DFT-r2SCAN predicts that HgZn(SCN)4 [I-4] has a volumetric mass density of 2.91 g/cm³, an energy relative to competing phases of 273 meV atom⁻¹ and an atomization energy per atom of 4.43 eV/atom.
DFT-PBE gives orthorhombic rubidium copper vanadium sulfide Rb2CuVS4 [#70] a volumetric mass density of 3.07 g/cm³ and an atomization energy per atom of 3.89 eV/atom.